DFT results

Within DFT (PBEsol), HfTa2Nb3C6 (hafnium tantalum niobium carbide) (space group #123) is found to have a c33 of 722.2 GPa, a c44 of 182.2 GPa, a νH of 0.219, a longitudinal sound velocity vl (polycrystalline) of 7.416 km s⁻¹, an isotropic aggregate VS of 4.448 km s⁻¹ and a θD from the mean sound velocity of 655.5 K.
HgGa4Bi4Te (space group R3m) was studied in vdW-DF-cx, where its theoretical band-gap energy equals 0.0 eV.